Computed values

Formula & Space group & Functional & B$_{0}$ [GPa] \\
\hline
zirconium tungsten carbide ZrWC$_{2}$ & No. 187 & PBEsol & 309 \\
intermetallic FeCoNi$_{2}$ & No. 47 & PET-OMat-S (machine-learned potential) & 188 \\
scandium indium nitride Sc$_{4}$InN$_{5}$ & No. 12 & PET-MAD-S 1.6 (machine-learned potential) & 189 \\
indium titanium fluoride InTiF$_{4}$ & No. 215 & SevenNet-l3i5 (machine-learned potential) & 13 \\